DFT results

crystal & symmetry & system & theory & result \\
\hline
NaPbIrH6 & F-43m & - & HSE06 & lowest optical phonon at the zone centre (negative if imaginary) 62.23 cm⁻¹ \\
Cs2RbAsF6 & #225 & ε_[110] = +1.6%, uniaxial & HSE06 & lowest optical phonon at the zone centre (negative if imaginary) -80.76 cm⁻¹ \\
V2Pd & Fd-3m & - & MEAM (force field) & lowest optical phonon at the zone centre (negative if imaginary) 178.8 cm⁻¹ \\
Au2AgZn & P4/mmm & - & PET-OMAD-S (machine-learned potential) & lowest optical phonon at the zone centre (negative if imaginary) 61.57 cm⁻¹ \\
Pb5ZnS6 & #164 & - & PBEsol & lowest optical phonon at the zone centre (negative if imaginary) 18.76 cm⁻¹ \\
L12 Pt3Sn & #221 & ε_biax = +0.5% in the (111) plane & vdW-DF-C09 & lowest optical phonon at the zone centre (negative if imaginary) 90.38 cm⁻¹ \\
Cs2InGaH4 & #38 & - & PBEsol & lowest optical phonon at the zone centre (negative if imaginary) 49.95 cm⁻¹ \\
eta-AuSn4 & #68 & ε_[001] = -0.8%, uniaxial & PET-OMat-S (machine-learned potential) & lowest optical phonon at the zone centre (negative if imaginary) 32.16 cm⁻¹ \\
TaNb2Mo3 & #65 & - & PBEsol & lowest optical phonon at the zone centre (negative if imaginary) 123.9 cm⁻¹ \\
ilmenite-type ZnGeO3 & - & - & PBEsol & lowest optical phonon at the zone centre (negative if imaginary) 125.8 cm⁻¹; mean electronic relative permittivity 4.466; long-wavelength refractive index (mean over directions) 2.113 \\
Cs4Sn3PbSb4 & #156 & ε_biax = -2.4% in the (10-10) plane & PBEsol & lowest optical phonon at the zone centre (negative if imaginary) 29.86 cm⁻¹ \\
Cr6PdPtN2 & Fm-3m & +2.25% shear strain between [001] and [110] & SevenNet-l3i5 (machine-learned potential) & lowest optical phonon at the zone centre (negative if imaginary) -132.1 cm⁻¹ \\
Li3Cl2At & #44 & ε_biax = +2.4% in the (001) plane & r2SCAN & lowest optical phonon at the zone centre (negative if imaginary) 64.58 cm⁻¹; mean electronic relative permittivity 2.919; long-wavelength refractive index (mean over directions) 1.709 \\
CoB & #62 & ε_biax = +1.6% in the (001) plane & PBEsol & lowest optical phonon at the zone centre (negative if imaginary) 190.4 cm⁻¹ \\
Cu3S2Se & R3m & - & SevenNet-0 (machine-learned potential) & lowest optical phonon at the zone centre (negative if imaginary) 44.26 cm⁻¹ \\
GdTaO4 & #13 & ε_biax = +1% in the (001) plane & PET-OMat-S (machine-learned potential) & lowest optical phonon at the zone centre (negative if imaginary) 91.19 cm⁻¹ \\
CaCu2Sn & R-3m & on the lattice of CaPd2Sn & HSE06 & lowest optical phonon at the zone centre (negative if imaginary) 41.41 cm⁻¹ \\
Ba2P & #139 & - & PBEsol & lowest optical phonon at the zone centre (negative if imaginary) 18.45 cm⁻¹ \\
TaZrCrMo3 & #160 & fixed HfZrCrMo3 cell & PET-OMat-S (machine-learned potential) & lowest optical phonon at the zone centre (negative if imaginary) 116.2 cm⁻¹ \\
SnZn4S5 & #44 & fixed SnZn4Se5 cell & MACE-MPA-0 (machine-learned potential) & lowest optical phonon at the zone centre (negative if imaginary) -80.70 cm⁻¹ \\
Mg4HfGeO8 & F-43m & - & PET-OMat-S (machine-learned potential) & lowest optical phonon at the zone centre (negative if imaginary) 83.70 cm⁻¹ \\
Ba2LiO2Br & #166 & fixed Sr2LiO2Br cell & PBEsol & lowest optical phonon at the zone centre (negative if imaginary) 44.19 cm⁻¹; mean electronic relative permittivity 3.747; long-wavelength refractive index (mean over directions) 1.936; birefringence (extraordinary less ordinary index) -0.166 \\
SnBr2 & #12 & ε_[100] = +1.5%, uniaxial & r²SCAN+rVV10 & lowest optical phonon at the zone centre (negative if imaginary) 10.96 cm⁻¹ \\
Y6InBiO2 & #225 & [110] axis strained by +1%, remaining dimensions unchanged & r2SCAN & lowest optical phonon at the zone centre (negative if imaginary) 59.66 cm⁻¹ \\